Within r²SCAN+rVV10, HoRb4Se8Tm3 (space group R-3m, rhombohedral) is found to have an effective mass of conduction electrons within the a–b plane of 0.46 m_e and an effective mass of electrons along the crystallographic c axis of 0.67 m_e. Within r²SCAN+U, CaMnO3 (calcium manganate) (space group Cmcm, orthorhombic) is found to have an a-axis electron effective mass of 0.36 m_e, an effective mass of electrons along the crystallographic c axis of 1.5 m_e and an electron m* (∥ b) of 1.6 m_e. Within DFT-r2SCAN, Bi2O5Te (space group P2_1/c, monoclinic) is found to have an effective electron mass at 12° to the [10−1] direction of 1.8 m_e, an electron m* (∥ b) of 2.7 m_e and an electron mass 22° off the ab-plane normal of 3.1 m_e. As2Cs3O8Sr (space group C2/m, monoclinic) was studied in DFT-r2SCAN, where its effective electron mass at 2° to the [101] direction equals 1.9 m_e, its electron m* (∥ b) equals 26 m_e and its effective electron mass at 19° to the [10−1] direction equals 29 m_e. Within r²SCAN+U, FeCmTeO6 (space group P-31c, trigonal) is found to have an effective mass of conduction electrons within the a–b plane of 1.6 m_e. Within r²SCAN+rVV10, Au2Cu2Se7 (space group P-1, triclinic) is found to have an electron m* at 11° relative to the c axis of 0.35 m_e, a conduction-band effective mass 21° off the ac-plane normal of 0.64 m_e and an effective electron mass at 21° to the [1−10] direction of 1.8 m_e. Within DFT-r2SCAN, CuMnScSe3 (space group P2_1/m, monoclinic) is found to have an electron m* (∥ b) of 0.40 m_e, an electron effective mass along a direction 2° from [100] of 0.46 m_e and an electron mass 2° off the ab-plane normal of 2.5 m_e. Ac2O5PdRa (space group P4/mbm, tetragonal) was studied in DFT-r2SCAN, where its effective mass of conduction electrons within the a–b plane equals 3.8 m_e and its effective mass of electrons along the crystallographic c axis equals 9.2 m_e. BeMnO5Pa (space group C2/c, monoclinic) was studied in r²SCAN+U, where its m_e* (19° from a*) equals 2.6 m_e, its electron m* at 19° relative to the c axis equals 4.5 m_e and its electron m* (∥ b) equals 7.3 m_e. Within r²SCAN+rVV10, Ba2BiBr (space group R-3m) is found to have an effective mass of conduction electrons within the a–b plane of 0.43 m_e and an effective mass of electrons along the crystallographic c axis of 0.38 m_e. HfZrO4 (HZO) (space group P2_1/c, monoclinic) was studied in DFT-r2SCAN, where its electron mass 17° off the ab-plane normal equals 0.87 m_e, its electron effective mass along a direction 17° from [100] equals 1.1 m_e and its electron m* (∥ b) equals 1.2 m_e. Within DFT-r2SCAN, Ca5TiSn4(BO3)10 (space group P-1) is found to have an a-axis electron effective mass of 8.6 m_e and an electron m* (∥ b) of 32 m_e. C12H12Br4CuN2 (space group P-1, triclinic) was studied in r²SCAN+rVV10, where its electron effective mass along a direction 3° from [100] equals 15 m_e and its electron mass 7° off the ab-plane normal equals 34 m_e. C7H5Cl2O2Re (space group P2_1/m, monoclinic) was studied in r²SCAN+rVV10, where its electron m* (∥ b) equals 1.8 m_e, its electron m* at 7° relative to the c axis equals 1.9 m_e and its m_e* (7° from a*) equals 2.4 m_e. Within DFT-r2SCAN, AlPO4 (space group P-1) is found to have an a-axis electron effective mass of 0.59 m_e, an effective electron mass at 4° to the [01−1] direction of 0.69 m_e and an effective electron mass at 6° to the [011] direction of 0.77 m_e. Within r²SCAN+rVV10, C7H7Cl2CuN7 (space group P-1, triclinic) is found to have a m_e* (11° from a*) of 29 m_e and an effective electron mass at 7° to the [01−1] direction of 43 m_e. F4TlV (space group P2_1/m, monoclinic) was studied in r²SCAN+U, where its electron effective mass along a direction 2° from [100] equals 21 m_e. As4Ru (space group P-1, triclinic) was studied in DFT-r2SCAN, where its m_e* (18° from a*) equals 0.34 m_e, its effective electron mass at 12° to the [11−1] direction equals 0.53 m_e and its effective electron mass at 19° to the [1−1−1] direction equals 0.76 m_e. Within r²SCAN+rVV10, Ac2K3NdTe6 (space group C2/m, monoclinic) is found to have an electron m* (∥ b) of 0.41 m_e, an electron mass 27° off the ab-plane normal of 0.50 m_e and an effective electron mass at 5° to the [10−1] direction of 0.70 m_e. Within DFT-r2SCAN, K3N3Os (space group Cmcm, orthorhombic) is found to have an effective mass of electrons along the crystallographic c axis of 2.7 m_e, an electron m* (∥ b) of 5.3 m_e and an a-axis electron effective mass of 12 m_e. Within r²SCAN+U+rVV10, TlVBr2F (space group P4/mmm) is found to have an effective mass of conduction electrons within the a–b plane of 0.30 m_e and an effective mass of electrons along the crystallographic c axis of 0.21 m_e. Within DFT-r2SCAN, Ca5Ti2N6 (space group P-1) is found to have an electron mass 23° off the ab-plane normal of 0.57 m_e, an effective electron mass at 16° to the [1−10] direction of 1.0 m_e and an effective electron mass at 23° to the [110] direction of 1.1 m_e. Within DFT-r2SCAN, Ca3P2S8 (space group P-3m1, trigonal) is found to have an effective mass of conduction electrons within the a–b plane of 0.40 m_e and an effective mass of electrons along the crystallographic c axis of 3.8 m_e. ClS2TlZr (space group P2_1/m, monoclinic) was studied in r²SCAN+rVV10, where its electron m* (∥ b) equals 0.41 m_e, its electron effective mass along a direction 5° from [100] equals 3.7 m_e and its electron mass 5° off the ab-plane normal equals 36 m_e.